Simulation summary

DFT-r2SCAN run on rhombohedral ZnIn2SnO6 (zinc indium tin oxide) [No. 146], uniaxial strain ε = -2.4% along [0001] finished: static dielectric constant = 13
DFT-PBEsol run on cubic Be3ZnSe4 (beryllium zinc selenide) [No. 215], under 10 GPa pressure finished: static dielectric constant = 8
DFT-PBEsol run on cubic RbCsSiH6 [No. 216] finished: static dielectric constant = 6
DFT-PBEsol run on orthorhombic Na2PtS2 (sodium platinum sulfide) [No. 71] finished: static dielectric constant = 14